Calculated properties

Q: What does ωB97M-V//ωB97X-D3(BJ) give for the protonolysis reaction AlCl₃(g) + CH₃CH₂OH(g) → Al(CH₃CH₂O)Cl₂(g) + HCl(g)?
A: The ΔH_r(T = 298 K) is 12.6 kJ mol⁻¹, the ΔG of reaction at 100 °C and 1 bar is 15.5 kJ mol⁻¹, the ΔG of reaction at 200 °C and 1 bar is 17.1 kJ mol⁻¹, the ΔG of reaction at 300 °C and 1 bar is 18.7 kJ mol⁻¹ and the ΔG of reaction at 400 °C and 1 bar is 20.3 kJ mol⁻¹.

Task: estimate the PBE0-D3(BJ)//ωB97X-D3(BJ) result for the gas-phase protolysis Ta((CH3)3CN)(N(CH3)2)3 + CH3OH → Ta((CH3)3CN)(N(CH3)2)2(CH3O) + HN(CH3)2 (remark: the same calculation in ωB97M-V missed its lab check on transition metals' reaction enthalpies).
Answer: ΔH_r(T = 298 K) -55.5 kJ mol⁻¹

Q: What does PBE0-D3(BJ)//ωB97X-D3(BJ) give for the protonolysis reaction SiH₂Cl₂(g) + HBr(g) → SiH₂BrCl(g) + HCl(g)?
A: The ΔH_r(T = 298 K) is 3.6 kJ mol⁻¹.

Q: What does ωB97M-V//ωB97X-D3(BJ) give for the protonolysis reaction InCl₃(g) + CH₃SH(g) → In(CH₃S)Cl₂(g) + HCl(g)?
A: The ΔH_r(T = 298 K) is 19.1 kJ mol⁻¹, the ΔG of reaction at 100 °C and 1 bar is 22.3 kJ mol⁻¹, the ΔG of reaction at 200 °C and 1 bar is 23.6 kJ mol⁻¹, the ΔG of reaction at 300 °C and 1 bar is 24.9 kJ mol⁻¹ and the ΔG of reaction at 400 °C and 1 bar is 26.2 kJ mol⁻¹.

Q: What does PW6B95-D3(BJ)//ωB97X-D3(BJ) give for the gas-phase ligand exchange Pt(acac)2 + SiH(CH3)3 → PtH(acac) + Si(CH3)3(OC(CH3)(CHC(CH3)(O))) (acac: acetylacetonate) (remark: not checked against measurements)?
A: The ΔH_r(T = 298 K) is 109.7 kJ mol⁻¹.

Q: What does PBE0-D3(BJ)//ωB97X-D3(BJ) give for the vapor-phase ligand metathesis of RuH₃(O)F with SiH₄ giving RuH₄(O) and SiH₃F (remark: not checked against measurements; a species has a lower, rearranged form)?
A: The ΔH_r(T = 298 K) is -138.3 kJ mol⁻¹.

Q: What does r2SCAN-D4//ωB97X-D3(BJ) give for the oxidative addition of H₂O to Rh(hfac)(CO) in the gas phase, giving RhH(hfac)(OH)(CO) (hfac: hexafluoroacetylacetonate) (remark: the same calculation in ωB97M-V missed its lab check on transition metals' reaction enthalpies; a species has a lower, rearranged form)?
A: The ΔH_r(T = 298 K) is -58.2 kJ mol⁻¹.

Q: What does r2SCAN-D4//ωB97X-D3(BJ) give for the gas-phase oxidative addition Ir(MeC(NMe)2)(CO)₂ + Si₂H₆ → Ir(MeC(NMe)2)(SiH₃)₂(CO)₂ (Me-amd: N,N'-dimethylacetamidinate) (remark: the same calculation in ωB97M-V missed its lab check on transition metals' reaction enthalpies)?
A: The ΔH_r(T = 298 K) is -92.5 kJ mol⁻¹.

Q: What does r2SCAN-D4//ωB97X-D3(BJ) give for the gas-phase protolysis W(NH2)Cl5 + NH3 → W(NH2)2Cl4 + HCl (remark: the same calculation in ωB97M-V missed its lab check on transition metals' reaction enthalpies)?
A: The ΔH_r(T = 298 K) is 1.1 kJ mol⁻¹.

Task: estimate the ωB97M(2)//PBE0-D3(BJ) result for the gas-phase reaction cyclo[CH2CH2CHCHCHCHCHCH] → cyclo[CCCH2CH2CHCHCHCH] + H2 (remark: not checked against measurements).
Answer: ΔH_r(T = 298 K) 134.7 kJ mol⁻¹

Task: estimate the ωB97M-V//ωB97X-D3(BJ) result for the formation of CoH₃(PF₃)₃ from CoH(PF₃)₃ and H₂ by gas-phase oxidative addition (remark: this method missed its lab check on transition metals' reaction enthalpies).
Answer: ΔH_r(T = 298 K) -79.7 kJ mol⁻¹, ΔG of reaction at 100 °C and 1 bar -28.1 kJ mol⁻¹, ΔG of reaction at 200 °C and 1 bar -14.0 kJ mol⁻¹, ΔG of reaction at 300 °C and 1 bar 0.1 kJ mol⁻¹ and ΔG of reaction at 400 °C and 1 bar 14.2 kJ mol⁻¹

Task: estimate the CCSD(T)//ωB97X-D3(BJ) result for the protonolysis reaction Si(OCH₃)₄(g) + HCl(g) → SiCl(OCH₃)₃(g) + CH₃OH(g).
Answer: ΔH_r(T = 298 K) 14.6 kJ mol⁻¹

Task: estimate the ωB97M-V//ωB97X-D3(BJ) result for the vapor-phase ligand metathesis of RuCl₄ with SiH(CH₃)₃ giving RuHCl₃ and SiCl(CH₃)₃ (remark: not checked against measurements; a ground state's spin is unsure).
Answer: ΔH_r(T = 298 K) -102.5 kJ mol⁻¹, ΔG of reaction at 100 °C and 1 bar -106.0 kJ mol⁻¹, ΔG of reaction at 200 °C and 1 bar -107.4 kJ mol⁻¹, ΔG of reaction at 300 °C and 1 bar -109.0 kJ mol⁻¹ and ΔG of reaction at 400 °C and 1 bar -110.6 kJ mol⁻¹

Q: What does ωB97M-V//ωB97X-D3(BJ) give for the formation of Al(CH₃)₂ and HBr from AlH(CH₃)₂ and a free Br atom via gas-phase abstraction?
A: The ΔH_r(T = 298 K) is 5.3 kJ mol⁻¹, the ΔG of reaction at 100 °C and 1 bar is -1.3 kJ mol⁻¹, the ΔG of reaction at 200 °C and 1 bar is -3.2 kJ mol⁻¹, the ΔG of reaction at 300 °C and 1 bar is -5.0 kJ mol⁻¹ and the ΔG of reaction at 400 °C and 1 bar is -6.7 kJ mol⁻¹.

Task: estimate the CCSD(T)//ωB97X-D3(BJ) result for the vapor-phase ligand metathesis of InH₂(CH₃) with AlH₃ giving InH₃ and AlH₂(CH₃) (remark: not checked against measurements).
Answer: ΔH_r(T = 298 K) -18.5 kJ mol⁻¹

Task: estimate the r2SCAN-D4//ωB97X-D3(BJ) result for the gas-phase ligand exchange Rh(hfac)(CO)2 + Si2H6 → RhH(CO)2 + CF3C(O)CHC(CF3)OSiH2SiH3 (hfac: hexafluoroacetylacetonate) (remark: not checked against measurements).
Answer: ΔH_r(T = 298 K) 140.2 kJ mol⁻¹

Q: What does r2SCAN-D4//ωB97X-D3(BJ) give for the gas-phase abstraction Rh(MeCp)(chd) + Br → Rh(cyclo[C(CH2)CHCHCHCH])(chd) + HBr (chd: 1,3-cyclohexadiene) (remark: the same calculation in ωB97M-V missed its lab check on transition metals' reaction enthalpies)?
A: The ΔH_r(T = 298 K) is -5.2 kJ mol⁻¹.

Q: What does PBE0-D3(BJ)//ωB97X-D3(BJ) give for the gas-phase ligand exchange MoO2F2 + BCl3 → MoO2ClF + BCl2F (remark: not checked against measurements)?
A: The ΔH_r(T = 298 K) is -60.0 kJ mol⁻¹.

Task: estimate the CCSD(T)//ωB97X-D3(BJ) result for the gas-phase abstraction RhH(CO)4 + Br → Rh(CO)4 + HBr (remark: the same calculation in ωB97M-V missed its lab check on transition metals' reaction enthalpies).
Answer: ΔH_r(T = 298 K) -72.7 kJ mol⁻¹

Task: estimate the ωB97M-V//ωB97X-D3(BJ) result for the formation of SiHI₂ and HF from SiH₂I₂ and a free F atom via gas-phase abstraction.
Answer: ΔH_r(T = 298 K) -193.8 kJ mol⁻¹, ΔG of reaction at 100 °C and 1 bar -202.9 kJ mol⁻¹, ΔG of reaction at 200 °C and 1 bar -205.3 kJ mol⁻¹, ΔG of reaction at 300 °C and 1 bar -207.6 kJ mol⁻¹ and ΔG of reaction at 400 °C and 1 bar -209.8 kJ mol⁻¹

Q: What does ωB97M-V//ωB97X-D3(BJ) give for the gas-phase protolysis WCl6 + CH3SH → W(CH3S)Cl5 + HCl (remark: this method missed its lab check on transition metals' reaction enthalpies)?
A: The ΔH_r(T = 298 K) is 1.9 kJ mol⁻¹, the ΔG of reaction at 100 °C and 1 bar is 1.3 kJ mol⁻¹, the ΔG of reaction at 200 °C and 1 bar is 1.2 kJ mol⁻¹, the ΔG of reaction at 300 °C and 1 bar is 1.0 kJ mol⁻¹ and the ΔG of reaction at 400 °C and 1 bar is 0.7 kJ mol⁻¹.

Q: What does PBE0-D3(BJ)//ωB97X-D3(BJ) give for the protonolysis reaction In(CH₃)₃(g) + CH₃CH₂OH(g) → In(CH₃CH₂O)(CH₃)₂(g) + CH₄(g)?
A: The ΔH_r(T = 298 K) is -68.4 kJ mol⁻¹.

Task: estimate the CCSD(T)//ωB97X-D3(BJ) result for the gas-phase protolysis NiClF + HF → NiF2 + HCl (remark: the same calculation in ωB97M-V missed its lab check on transition metals' reaction enthalpies).
Answer: ΔH_r(T = 298 K) 45.9 kJ mol⁻¹

Q: What does ωB97M-V//ωB97X-D3(BJ) give for the gas-phase protolysis TiCpCl3 + N2H4 → Ti(NH2NH)Cl3 + CpH (remark: this method missed its lab check on transition metals' reaction enthalpies)?
A: The ΔH_r(T = 298 K) is 30.5 kJ mol⁻¹, the ΔG of reaction at 100 °C and 1 bar is 27.6 kJ mol⁻¹, the ΔG of reaction at 200 °C and 1 bar is 26.7 kJ mol⁻¹, the ΔG of reaction at 300 °C and 1 bar is 25.7 kJ mol⁻¹ and the ΔG of reaction at 400 °C and 1 bar is 24.6 kJ mol⁻¹.